Calculated properties

Crystal, System, Theory, Remark, Result
amorphous InGaZnO4 (cooled at 3 K/ps), hydroxyl's H at an O vacancy holding two H (charge +2), LAK on r2SCAN geometries, "such values missed their lab check, which had only other elements; a learned potential made the glass; some sites include a lasting rearrangement of the glass", size of the quadrupole coupling C_Q of ²H (mean over 8 sites) 0.236 MHz; size of the quadrupole coupling C_Q of ²H (lowest of 8 sites) 0.142 MHz; size of the quadrupole coupling C_Q of ²H (highest of 8 sites) 0.296 MHz; scatter (1σ) of the size of the quadrupole coupling C_Q of ²H (over 8 sites) 0.049 MHz
amorphous In-Ga-Zn oxide (In:Ga:Zn = 1:2:1), H on metal at an O vacancy holding one H (charge -1; with two electrons trapped on metals), r²SCAN, "such values missed their lab check, which had only other elements; a learned potential made the glass; some sites may ionize in a larger cell; some sites aren't minima in HSE06; some sites include a lasting rearrangement of the glass; most sites are probably less stable than at charge +1", size of the quadrupole coupling C_Q of ²H (mean over 28 sites) 0.069 MHz; size of the quadrupole coupling C_Q of ²H (lowest of 28 sites) 0.029 MHz; size of the quadrupole coupling C_Q of ²H (highest of 28 sites) 0.089 MHz; scatter (1σ) of the size of the quadrupole coupling C_Q of ²H (over 28 sites) 0.015 MHz; size of the quadrupole coupling C_Q of ²H (mean over the 4 sites where it's bonded to 1 Ga) 0.078 MHz; size of the quadrupole coupling C_Q of ²H (mean over the 5 sites where it's bonded to 2 Ga) 0.078 MHz
amorphous In-Zn oxide (In:Zn = 5:1), H on metal at interstitial H (charge -1), r²SCAN, "such values missed their lab check, which had only other elements; a learned potential made the glass; some sites aren't minima in HSE06; some sites include a lasting rearrangement of the glass; most sites probably have a lower form", size of the quadrupole coupling C_Q of ²H (mean over 30 sites) 0.052 MHz; size of the quadrupole coupling C_Q of ²H (lowest of 30 sites) 0.027 MHz; size of the quadrupole coupling C_Q of ²H (highest of 30 sites) 0.099 MHz; scatter (1σ) of the size of the quadrupole coupling C_Q of ²H (over 30 sites) 0.017 MHz; size of the quadrupole coupling C_Q of ²H (mean over the 17 sites where it's bonded to 2 In) 0.055 MHz; size of the quadrupole coupling C_Q of ²H (mean over the 5 sites where it's bonded to 3 In) 0.048 MHz
amorphous In-Ga-Zn oxide (In:Ga:Zn = 3:2:1), H on metal at an O vacancy holding one H (charge +1), HSE06 on r2SCAN geometries, "such values missed their lab check, which had only other elements; a learned potential made the glass; some sites include a lasting rearrangement of the glass", size of the quadrupole coupling C_Q of ²H (mean over 25 sites) 0.056 MHz; size of the quadrupole coupling C_Q of ²H (lowest of 25 sites) 0.021 MHz; size of the quadrupole coupling C_Q of ²H (highest of 25 sites) 0.091 MHz; scatter (1σ) of the size of the quadrupole coupling C_Q of ²H (over 25 sites) 0.020 MHz; size of the quadrupole coupling C_Q of ²H (mean over the 3 sites where it's bonded to 1 Ga and 1 Zn) 0.082 MHz; size of the quadrupole coupling C_Q of ²H (mean over the 7 sites where it's bonded to 2 In) 0.043 MHz